## Sr$_{2}$GeO$_{4}$ (strontium orthogermanate) (Pna2$_{1}$, No. 33)
HSE06 (on a learned potential's structures, which DFT didn't relax again where its forces were small, with any size correction from that potential's own relaxations, and in HSE06's lattice) results
3D migration barrier of interstitial H (HSE06): 0.973 eV

## LiNdO2 (P21/c)
HSE06 (on a learned potential's structures, which DFT didn't relax again where its forces were small, with any size correction from that potential's own relaxations, and in HSE06's lattice) results
3D migration barrier of interstitial H (HSE06): 0.766 eV

## Sc$_{3}$Al$_{5}$O$_{12}$ (Ia-3d, No. 230)
a search for hops corrected in HSE06 (with a learned potential, which alone relaxed some or all structures) results
3D migration barrier of interstitial H (HSE06): 0.714 eV

## wolframite-type magnesium tungsten oxide
a search for hops corrected in HSE06 (with a learned potential, which alone relaxed some or all structures) results
3D migration barrier of interstitial H (HSE06): 1.277 eV

## pyrophanite (manganese(II) titanate)
a search for hops corrected in HSE06 (with a learned potential, which alone relaxed some or all structures) results
3D migration barrier of interstitial H (HSE06): 0.649 eV

## MnWO4 (manganese tungstate) (P2/c), ion: H, by: interstitial, directions: 3
a search for hops corrected in HSE06 (with a learned potential, which alone relaxed some or all structures) results
remark: here with no correction for the supercell's size
3D migration barrier of interstitial H (HSE06): 0.879 eV

## ilmenite-type manganese metastannate
HSE06 (on a learned potential's structures, which DFT didn't relax again where its forces were small, with any size correction from that potential's own relaxations, and in HSE06's lattice) results
3D migration barrier of interstitial H (HSE06): 0.673 eV

## wolframite indium tantalate
a search for hops corrected in HSE06 (with a learned potential, which alone relaxed some or all structures) results
3D migration barrier of interstitial H (HSE06): 0.915 eV

## HfO$_{2}$ (hafnia) (Pbcn, No. 60), ion: H, by: interstitial, directions: 3
HSE06 (on a learned potential's structures, which DFT didn't relax again where its forces were small, with any size correction from that potential's own relaxations, and in HSE06's lattice) results
3D migration barrier of interstitial H (HSE06): 1.001 eV

## NdVO4 (I41/amd)
HSE06 (on a learned potential's structures, which DFT didn't relax again where its forces were small, with any size correction from that potential's own relaxations, and in HSE06's lattice) results
remark: here with no correction for the supercell's size
3D migration barrier of interstitial H (HSE06): 0.68 eV

## Pr2Sn2O7 (Fd-3m), ion: H, by: interstitial, directions: 3
a search for hops corrected in HSE06 (with a learned potential, which alone relaxed some or all structures) results
3D migration barrier of interstitial H (HSE06): 0.712 eV

## Sr2GaTaO6 (I4/m)
HSE06 (on a learned potential's structures, which DFT didn't relax again where its forces were small, with any size correction from that potential's own relaxations, and in HSE06's lattice) results
remark: here with no correction for the supercell's size
3D migration barrier of interstitial H (HSE06): 0.685 eV

## magnesium metasilicate ilmenite
HSE06 (on a learned potential's structures, which DFT didn't relax again where its forces were small, with any size correction from that potential's own relaxations, and in HSE06's lattice) results
3D migration barrier of interstitial H (HSE06): 0.95 eV

## Hf$_{2}$TiO$_{6}$ (P4$_{2}$/mnm, No. 136)
HSE06 (on a learned potential's structures, which DFT didn't relax again where its forces were small, with any size correction from that potential's own relaxations, and in HSE06's lattice) results
3D migration barrier of interstitial H (HSE06): 1.243 eV

## In$_{2}$Ti$_{2}$O$_{7}$ (C2/m, No. 12), ion: H, by: interstitial, directions: 3
a search for hops corrected in HSE06 (with a learned potential, which alone relaxed some or all structures) results
3D migration barrier of interstitial H (HSE06): 0.856 eV